DFT results

1. Co2 Hf1 In2 Ir2 Zr1 (space group No. 115): LDA total magnetic moment per atom 0.22 μB/atom
2. Ca2CoAu3 (space group C2/m): PBEsol total magnetic moment per atom 0.00 μB/atom
3. TiCo2Al2 (space group R3m): r2SCAN total magnetic moment per atom 0.38 μB/atom
4. Mn1 Sb2 Yb1 (space group No. 129), +−+− spin arrangement: PBEsol (remark: 4f moments left out) total magnetic moment per atom 0.00 μB/atom